First-principles data

GaSb in F-43m, in biaxial tension in (111), equal strains in the plane, free along its normal; DFT (r2SCAN); d(Ga–Sb) of the most stretched bond at biaxial strain ε = 0% 2.657 Å; d(Ga–Sb) of the most stretched bond at biaxial strain ε = 0.8% 2.671 Å; d(Ga–Sb) of the most stretched bond at biaxial strain ε = 2% 2.693 Å; d(Ga–Sb) of the most stretched bond at biaxial strain ε = 4% 2.731 Å; d(Ga–Sb) of the most stretched bond at biaxial strain ε = 6% 2.770 Å; d(Ga–Sb) of the most stretched bond at biaxial strain ε = 8% 2.810 Å